crystal, space group, case, experiment, method, remark, low-frequency dielectric constant
ordered BaZr0.5Ti0.5O3, P4mm, started as Cm, -, DFT (PBE), -, 73.7
cubic perovskite HgCsF3, -, -, -, DFT (PBE), -, 14.9
SnSiO4, I-4, -, -, DFT (PBEsol), -, 5.0
hafnium germanate (HfGeO4), C2/m, -, -, DFT (PBEsol), -, 14.8
Mg3ZnO4, Pm-3m, at 10 GPa, -, r2SCAN meta-GGA, -, 10.4
ordered BeCdSe0.5Te1.5, C2, -, -, r2SCAN meta-GGA, -, 10.1
B3 aluminium arsenide, -, +4.5% uniaxial strain along [001], unstrained AlAs (F-43m): static permittivity 10.06 (300 K), PBE+D3(BJ), -, 11.5
PbMg4SiO8, F-43m, -, -, DFT (PBEsol), -, 11.3
tetragonal hafnium(IV) oxide, -, -, HfO2 (phase not stated): static permittivity 25 (298 K), DFT (PBEsol), doubtful, 61.5
Hf3ZrO8, P-43m, -, -, DFT (PBE), -, 37.8
anti-Ruddlesden–Popper Ca4As2O, I4/mmm, -, -, DFT (PBE), -, 29.9
LiZnPS4, I-4, -, -, r2SCAN meta-GGA, -, 7.3